DFT results

## YHfSb (space group I4/mmm)
r2SCAN+rVV10 results
density of states within about 0.4 eV of the Fermi level: 0.874 states/eV per atom

## Ti6NbV2Zn3 (space group Cmmm)
DFT-r2SCAN results
density of states within about 0.4 eV of the Fermi level: 1.296 states/eV per atom
highest zone-centre vibration of the computed cell: 270.3 cm⁻¹
energy of mixing from Ti2VZn and Ti2NbZn in the P4/mmm structure: 9.627 meV/atom

## ScRh2PtB (space group P4/mmm)
DFT-r2SCAN results
density of states within about 0.4 eV of the Fermi level: 0.139 states/eV per atom

## Gd5YAg4Al2 (space group I4/mmm)
DFT-r2SCAN results
density of states within about 0.4 eV of the Fermi level: 0.706 states/eV per atom
spin polarisation near the Fermi level: 23.08 %
highest zone-centre vibration of the computed cell: 241.8 cm⁻¹
largest spin moment on one atom: 7.298 μB
energy of mixing from Y3Ag2Al and Gd3Ag2Al in the P4/mmm structure: 0.418 meV/atom